{"compound": "P42/nmc tetragonal HfO2, Be on 3.12% of cation sites, compensating O vacancies on 1.56% of O sites", "system": "in-plane lattice fixed to the polar phase's (111) plane at 0% biaxial strain, most stable orientation of this phase, one Hf31BeO63 special quasirandom structure", "method": "r2SCAN+rVV10", "remark": "the tetragonal cell is distorted, and is tetragonal only on average", "mean Bader charge of Be [e]": 1.76}
{"compound": "antipolar orthorhombic (Pbca) ZrO2 with Be on 3.12% of the cation sites and compensating vacancies on 1.56% of the O sites", "system": "clamped to the polar phase's (001) plane at 0% biaxial strain, in its own lowest orientation, one quasi-random Zr31BeO63 cell", "method": "r2SCAN+rVV10", "mean Bader charge of Be [e]": 1.76, "mean Bader charge of Zr [e]": 2.69, "mean Bader charge of O [e]": -1.35}